Computed values

We ran rev-vdW-DF2 on an adlayer of atomic H on Si-terminated TaSi2(10-12) (1.53 nm² cell) (remark: the surface itself rearranges) and found that its WF at 15.7 per nm² is 4.63 eV, its Δq_Bader per adsorbate (mean, negative for electron gain) at 15.7 nm⁻² is -0.56 e, its WF at 17.7 per nm² is 4.69 eV, its Δq_Bader per adsorbate (mean, negative for electron gain) at 17.7 nm⁻² is -0.57 e, its WF at 21.6 per nm² is 4.69 eV and its Δq_Bader per adsorbate (mean, negative for electron gain) at 21.6 nm⁻² is -0.58 e.
When a freestanding 0.85 nm thick membrane with (110) surface orientation, made of IrAl (Pm-3m) (number of atomic layers N = 4) is calculated with RPBE on rescaled r2SCAN geometries (remark: this method missed its lab check on elements' work functions), the work function is 4.94 eV.